First-principles data

At the HSE06+D3(BJ) level, HfSe3TeZr (P3m1) (uniaxial strain ∥ [1-100]: -1.5%) shows an atomic volume of 24.5 Å^3/atom.

At the SevenNet-0 (machine-learned potential) level, HgMg2SSe2 (P3m1) shows an atomic volume of 26.9 Å^3/atom.